{"formula": "tetragonal ZrPt2Sn", "sg": "P42/mmc", "xc": "SevenNet-0 (machine-learned potential)", "remark": "doubtful: it relaxed to a cell whose proportions differ from the given one's by over 8%", "lowest optical phonon at the zone centre (negative if imaginary) [cm⁻¹]": -45.77}
{"formula": "orthorhombic MgHgZn2Te4", "sg": "Amm2", "xc": "PET-MAD-S 1.6 (machine-learned potential)", "lowest optical phonon at the zone centre (negative if imaginary) [cm⁻¹]": 28.95}
{"formula": "rhombohedral Ga5Al3Bi8", "sg": "R3m", "xc": "PET-OMAD-S (machine-learned potential)", "lowest optical phonon at the zone centre (negative if imaginary) [cm⁻¹]": 15.24}
{"formula": "Pd4In2SnSb", "sg": "Pm", "xc": "MACE-MPA-0 (machine-learned potential)", "remark": "doubtful: it relaxed to a cell whose proportions differ from the given one's by over 8%", "lowest optical phonon at the zone centre (negative if imaginary) [cm⁻¹]": 60.65}
{"formula": "orthorhombic BaSr3Hf4O12", "sg": "Amm2", "xc": "MACE-MPA-0 (machine-learned potential)", "lowest optical phonon at the zone centre (negative if imaginary) [cm⁻¹]": -27.24}
{"formula": "tetragonal NaBaAgSnS4", "sg": "I-4", "xc": "GGA-PBEsol", "lowest optical phonon at the zone centre (negative if imaginary) [cm⁻¹]": 36.18, "mean electronic relative permittivity": 6.018, "long-wavelength refractive index (mean over directions)": 2.453}
{"formula": "rhombohedral Sc2MnMoO6", "sg": "R3", "xc": "PET-OMat-S (machine-learned potential)", "lowest optical phonon at the zone centre (negative if imaginary) [cm⁻¹]": 150.4}
{"formula": "rhombohedral Co2NiIn2", "sg": "R3m", "xc": "GGA-PBEsol", "lowest optical phonon at the zone centre (negative if imaginary) [cm⁻¹]": 100.1}
{"formula": "tetragonal PbSnZnS3", "sg": "I4mm", "xc": "GGA-PBEsol", "lowest optical phonon at the zone centre (negative if imaginary) [cm⁻¹]": -136.6}
{"formula": "cubic Ru5Ni3", "sg": "Im-3m", "xc": "PET-OMat-S (machine-learned potential)", "lowest optical phonon at the zone centre (negative if imaginary) [cm⁻¹]": -189.3}
{"formula": "rhombohedral PbOsF6", "sg": "R-3m", "xc": "SevenNet-0 (machine-learned potential)", "lowest optical phonon at the zone centre (negative if imaginary) [cm⁻¹]": -69.30}
{"formula": "trigonal Mg4Ta2O9", "sg": "P321", "xc": "SevenNet-l3i5 (machine-learned potential)", "lowest optical phonon at the zone centre (negative if imaginary) [cm⁻¹]": 49.83}
{"formula": "tetragonal VCoGe2", "sg": "P4/nmm", "xc": "GGA-PBEsol", "lowest optical phonon at the zone centre (negative if imaginary) [cm⁻¹]": 98.50}
{"formula": "monoclinic Co3PdNi2", "sg": "P2/m", "xc": "PET-OMat-S (machine-learned potential)", "lowest optical phonon at the zone centre (negative if imaginary) [cm⁻¹]": 98.76}
{"formula": "hexagonal Mg2Sc2O5", "sg": "P63/mmc", "xc": "GGA-PBEsol", "lowest optical phonon at the zone centre (negative if imaginary) [cm⁻¹]": 52.57, "mean electronic relative permittivity": 3.836, "long-wavelength refractive index (mean over directions)": 1.959, "birefringence (extraordinary less ordinary index)": -0.099}
{"formula": "Pb3AsClBr2", "sg": "P4/mmm", "xc": "PET-OMat-S (machine-learned potential)", "lowest optical phonon at the zone centre (negative if imaginary) [cm⁻¹]": -69.07}
{"formula": "orthorhombic Ca2PtAu", "sg": "Amm2", "case": "uniaxially strained by +2.4% along [100]", "xc": "HSE", "lowest optical phonon at the zone centre (negative if imaginary) [cm⁻¹]": 65.82}
{"formula": "monoclinic Cd2HgZnTe4", "sg": "Cm", "xc": "PET-MAD-S 1.6 (machine-learned potential)", "lowest optical phonon at the zone centre (negative if imaginary) [cm⁻¹]": 22.41}
{"formula": "tetragonal BaPdPb3", "sg": "I4mm", "xc": "PET-OMat-S (machine-learned potential)", "lowest optical phonon at the zone centre (negative if imaginary) [cm⁻¹]": 40.56}
{"formula": "Co2NiSn", "sg": "P4/mmm", "xc": "optB86b-vdW", "lowest optical phonon at the zone centre (negative if imaginary) [cm⁻¹]": 105.9}
{"formula": "tetragonal AgFeRh4Al2", "sg": "P4/mmm", "xc": "MACE-MPA-0 (machine-learned potential)", "lowest optical phonon at the zone centre (negative if imaginary) [cm⁻¹]": 100.8}
{"formula": "Au5Bi", "sg": "P2/m", "xc": "HSE12", "remark": "doubtful: it relaxed to a cell whose proportions differ from the given one's by over 8%", "lowest optical phonon at the zone centre (negative if imaginary) [cm⁻¹]": 35.92}
{"formula": "hexagonal Y3Rh2AuIn3", "sg": "P-62m", "xc": "PET-OMAD-S (machine-learned potential)", "lowest optical phonon at the zone centre (negative if imaginary) [cm⁻¹]": 67.85}
{"formula": "Ir3Ge", "sg": "Pm-3m", "xc": "HSE", "lowest optical phonon at the zone centre (negative if imaginary) [cm⁻¹]": 42.81}